Computed values

RPBE gives Pt/Ir(111), 300 °C, 100 Pa a lowest second-layer exchange energy of 0.62 eV, a barrier for the reaction of atomic oxygen with atomic hydrogen of 0.84 eV and a forward activation energy of the OH + H step of 0.28 eV. Our DFT code (PBE) gives osmium (0001) held at 25 °C under a pressure of 100 Pa a lowest second-layer exchange energy of 0.00 eV, a barrier for the reaction of atomic oxygen with atomic hydrogen of 1.58 eV and a forward activation energy of the OH + H step of 0.79 eV. RPBE gives Pd3Rh/Ir/Ru(0001) (ε = +2%) a lowest second-layer exchange energy of 0.29 eV and an OH scaling-relation residual of -0.13 eV. Our DFT code (PBE) predicts that Pt3Sn/Ru(0001) at +2% strain, 200 °C has a lowest second-layer exchange energy of 1.02 eV, a CO–metal stretching vibration frequency in the atop geometry of 457 cm-1, a vibrational frequency of the C–O stretch of CO on the atop site of 2058 cm-1, a thermal desorption temperature of 268 K and a Θ_CO of 0.005 ML. Our DFT code (PBE) predicts that Au3Pd/Pd(111) (ε = −1%, T = 300 °C, p = 2 Pa) has a lowest second-layer exchange energy of 0.23 eV, a barrier for the reaction of atomic oxygen with atomic hydrogen of 0.79 eV and a log10 of the surface cleaning time in seconds of -1.51. VASP (RPBE) predicts that Au/Pt(111) (ε = −2%) has a lowest second-layer exchange energy of 0.25 eV, an OH scaling-relation residual of 0.21 eV, a η_ORR of 0.829 V and a U_diss of 1.56 V. VASP (RPBE) gives Rh3Pt/Ru(0001) (ε = −2%, T = 320 °C, p = 10000 Pa) a lowest second-layer exchange energy of 0.28 eV, a barrier for the reaction of atomic oxygen with atomic hydrogen of 1.18 eV, a forward activation energy of the OH + H step of 0.78 eV and a log10 of the surface cleaning time in seconds of -1.71. VASP (RPBE) gives Pt/Re(0001), 150 °C a lowest second-layer exchange energy of 0.14 eV, a CO–metal stretching vibration frequency in the atop geometry of 441 cm-1, a vibrational frequency of the C–O stretch of CO on the atop site of 2065 cm-1, a thermal desorption temperature of 290 K and a Θ_CO of 0.17 ML. RPBE gives the Pt3Ru/Rh(111) surface at 100 Pa and 250 °C a lowest second-layer exchange energy of -0.40 eV and a forward activation energy of the OH + H step of 0.37 eV. VASP (RPBE) predicts that a layer of rhodium on the (0001) face of ruthenium has a lowest second-layer exchange energy of 0.35 eV, an OH scaling-relation residual of 0.01 eV and a η_ORR of 1.16 V. Our DFT code (PBE) predicts that the Os3Pd/Os(0001) surface at 100 Pa and 150 °C has a lowest second-layer exchange energy of 1.20 eV, a barrier for the reaction of atomic oxygen with atomic hydrogen of 1.72 eV, a forward activation energy of the OH + H step of 0.96 eV and a log10 of the surface cleaning time in seconds of 6.64. VASP (RPBE) predicts that the Pt3Ge/Re/Ru(0001) system at a strain of +2% and a temperature of 250 °C has a lowest second-layer exchange energy of 1.51 eV, an Ead of CO of -0.857 eV, a CO–metal stretching vibration frequency in the atop geometry of 433 cm-1 and a vibrational frequency of the C–O stretch of CO on the atop site of 2067 cm-1.